Computed values

HSE06+BSE predicts that Sn2H2Cl4 in P21/c (2 GPa) has a lowest direct exciton binding energy of 0.595 eV and a refractive index n at 589 nm with electron-hole interaction of 2.232. PBEsol predicts that ZrTe in P-6m2 has an E_f of -1.0 eV/atom. HSE06 gives BaGe3O4 in P-62c (at the lattice parameters of BaSn3O4) a theoretical minimum direct band gap of 3.329 eV. optB88-vdW gives TaNb3S8 in Imm2 (at 4.5 GPa) an average DOS within approximately ±0.4 eV of the Fermi level of 0.683 states/eV per atom. r2SCAN predicts that Pb2AuPt in P-3m1 has an E_f of -0.2 eV/atom. vdW-DF2 predicts that Ni5Co4Mo3 in P4/mmm (at the lattice parameters of Fe3Co4Ni5) has an average DOS within approximately ±0.4 eV of the Fermi level of 1.202 states/eV per atom. rev-vdW-DF2 gives PbSb2S4 in R-3m a harmonic mean of the directional hole effective masses of 0.493 m_0, a Voigt–Reuss–Hill shear modulus of 24.89 GPa, a Young's modulus (Voigt–Reuss–Hill average) of 61.63 GPa, an elastic constant C11 of 93.15 GPa and an elastic constant C12 of 27.17 GPa. r2SCAN gives Ni3Pt4Ir in I4/mmm a mass density of 17.62 g/cc, a mean nearest-neighbor separation of 2.639 Å, a unit-cell parameter a of 3.824 Å, a lattice parameter c of 14.81 Å and an average distance from the Ir site to its 12 nearest neighbors of 2.701 Å. r2SCAN predicts that PbRhHf in Pnma (at the lattice parameters of HfRhGe) has a θ_D from elastic constants of 275.4 K. Measurements on ZnTe (F-43m) at ambient pressure find a hole mass of 0.6 m_e (300 K). r2SCAN gives ZnTe in Pnma (at 1 GPa) a harmonic mean of the directional hole effective masses of 0.300 m_0. r2SCAN predicts that AlGaIn4As6 in Cm ((001) in-plane biaxial strain of +1.6%, no out-of-plane cell relaxation) has a mean nearest-neighbor separation of 2.581 Å, a minimum first-shell coordination distance d_min of In of 2.641 Å and a maximum distance from In to its first-shell neighbors of 2.664 Å. HSE06 gives Ga2CuTe4 in Ama2 (remark: doubtful: it includes the strain energy of another functional's geometry) a relative energy E_rel (reference: I-42m ordering) of 4.605 meV per atom. PET-OMAD-S (machine-learned potential) predicts that ZnLaMg4 in Pmma has a V/N of 24 Å^3/atom. PBEsol+DMFT gives Cd2SnCuS4 in Imm2 a theoretical E_gap of 0.0 eV. r2SCAN gives In3GeBi in P21/m a frequency of the lowest Γ-point optical mode (negative values denote imaginary frequencies) of 26.44 cm^-1. PBEsol gives Sn3HgZn3S7 in R3m a V/N of 25 Å^3/atom.